Computed values

Task: estimate the r2SCAN result for TaWC [P3m1].
Answer: density of states within about 0.2 eV of the Fermi level 0.319 states/eV per atom, mean Fermi velocity 6.947 10⁵ m/s, shear modulus (Hill average) 174.0 GPa, Young's modulus (Hill average) 437.4 GPa, elastic constant C11 542.4 GPa and elastic constant C12 145.2 GPa